LDA predicts that rhombohedral HfNb2Si2C5 [R3m] has a theoretical band-gap energy of 0.0 eV.
rVV10 predicts that trigonal ordered TiS0.5SeTe0.5 [P3m1] has a stiffness matrix element C33 of 43.70 GPa, a stiffness matrix element C44 of 11.46 GPa and a ν_VRH of 0.260.